Task: estimate the LDA result for NbMoGe2Si2 (F222) (-2.25% uniaxial strain along [100]).
Answer: density of states within about 0.2 eV of the Fermi level 0.457 states/eV per atom, energy relative to the unstrained cell 7.679 meV/atom and uniaxial stress, positive in tension -7.696 GPa

Q: What does TPSS give for TaMoCo6 (P4/mmm)?
A: The density of states within about 0.2 eV of the Fermi level is 0.684 states/eV per atom, the spin polarisation near the Fermi level is 3.77 % and the largest spin moment on one atom is 0.460 μB.

Task: estimate the PBE+SOC result for LaPbAlNbO6 (F-43m).
Answer: density of states within about 0.2 eV of the Fermi level 0.568 states/eV per atom

Q: What does GGA-PBE give for GePdO2 (P4/mmm)?
A: The density of states within about 0.2 eV of the Fermi level is 0.383 states/eV per atom, the mean Fermi velocity is 4.153 10⁵ m/s, the shear modulus (Hill average) is 23.42 GPa, the Young's modulus (Hill average) is 65.98 GPa, the elastic constant C11 is 294.2 GPa and the elastic constant C12 is 149.7 GPa.

Q: What does r2SCAN+rVV10 give for VSe2 (P-3m1)?
A: The density of states within about 0.2 eV of the Fermi level is 0.476 states/eV per atom, the mean Fermi velocity is 1.868 10⁵ m/s, the spin polarisation near the Fermi level is 82.02 % and the largest spin moment on one atom is 1.324 μB.

Task: estimate the GGA-PBE result for Ti2HfMoC4 (P2/m).
Answer: density of states within about 0.2 eV of the Fermi level 0.387 states/eV per atom

Q: What does LAK give for MoReP2Cl2 (P-6m2) (external pressure of 3 GPa)?
A: The density of states within about 0.2 eV of the Fermi level is 0.656 states/eV per atom.

Q: What does TPSS give for VW2N3 (R32)?
A: The density of states within about 0.2 eV of the Fermi level is 0.552 states/eV per atom.